Calculated properties

compound; system; functional; smallest ∠(Cl–Mo–F) [degrees]; max. bond angle Cl-Mo-F [degrees]; smallest angle between two Mo–F bonds at the same Mo atom [degrees]; largest fluorine–molybdenum–fluorine bond angle [degrees]
gaseous MoF3Cl3; name: trichlorotrifluoromolybdenum; ωB97X-D3(BJ); 88; 180; 89; 178